DFT results

Sn2GeSiO8 (I-4), +1.5% biaxial strain in the (100) plane, other dimensions held
functional: DFT-PBEsol
mean electron mass: 0.19 m_e

PbGeBr₆ (P312, No. 149)
functional: revPBE
remark: doubtful
mean electron mass: 1.25 m_e

InS, two-dimensional structure, +1.5% biaxial strain in its plane
functional: DFT-PBE
ionization energy: 6.3 eV

MgZn₄O₅ (R3̄m, No. 166), -1% biaxial strain in the (0001) plane
functional: DFT-PBEsol
volume: 10 Å³/atom

ReWMo₂O₁₂ (I4mm, No. 107)
functional: DFT-PBEsol
lattice constant a: 7.517 Å
lattice constant c: 7.768 Å
density: 5.705 g/cm³
mean distance to the nearest neighbour: 1.821 Å
shortest distance from O to its first shell of neighbours: 1.744 Å
longest distance from O to its first shell of neighbours: 1.912 Å

PbGe₅ (C2/m, No. 12)
functional: DFT-PBE
lattice constant a: 15.83 Å
lattice constant b: 4.133 Å
lattice constant c: 10.19 Å
density: 5.903 g/cm³
mean distance to the nearest neighbour: 2.544 Å
β of the conventional cell: 105.7 °

CsPbCl₃ (Pm3̄m, No. 221), on the lattice of CsHgCl3
functional: PBE+D3
bulk modulus: 53 GPa
experimental value: unstrained CsPbCl3 (cubic perovskite, Pm-3m): bulk modulus = 20.5 GPa (single crystal, 323 K, adiabatic, Hill average from single-crystal elastic constants, ultrasonic pulse)

CoCl₂, two-dimensional structure, +3.6% biaxial strain in its plane
functional: MACE-MPA-0 (machine-learned potential)
lowest optical phonon at the zone centre (negative if imaginary): 124.2 cm⁻¹